The (100) facet of orthorhombic Ni2AgSn (Ama2) (film 8.8 angstroms in thickness) was studied in rMS-RPBEl, where its theoretical band gap equals 0.0 eV.
CaTiF6 (C2/m) was studied in HISS, where its theoretical smallest direct gap equals 8.177 eV.
Within HSE06 hybrid DFT, orthorhombic zinc monoselenide (ZnSe) (C222) is found to have a median energy of the optical transitions of 5.542 eV.
Within r2SCAN meta-GGA, arsenic at the silicon position (As_Si) in orthorhombic Ge8SiC (Imm2) (substitution level 1/5) is found to have a substitution energy of 0.3 eV.
Within vdW-DF3-opt1, Hf3PTe3 (P21/m) is found to have a density of states within about 0.4 eV of the Fermi level of 0.385 states/eV per atom.
A neutral barium monovacancy (V_Ba) in tetragonal BaCa2LaCu (P4/mmm) (simulation box of 30 atoms) was studied in HSE06 hybrid DFT, where its density of states within about 0.4 eV of the Fermi level equals 0.877 states/eV per atom.
The (101) facet of tetragonal V8Sn (I4/mmm) (film 5.8 angstroms in thickness) was studied in HISS, where its work function equals 3.7 eV.
orthorhombic MoSSe (Pnnm) was studied in DFT-LDA, where its hole mass (harmonic mean over directions) equals 0.885 m_e.